MACE-MPA-0 (machine-learned potential) gives V₇Fe (I4/mmm) a modulus of rigidity (Hill average) of 65.40 GPa, a Hill Young's modulus E_H of 178.4 GPa, a stiffness matrix element C11 of 303.8 GPa, a stiffness matrix element C12 of 192.2 GPa, a stiffness matrix element C13 of 162.5 GPa and a stiffness matrix element C33 of 328.9 GPa.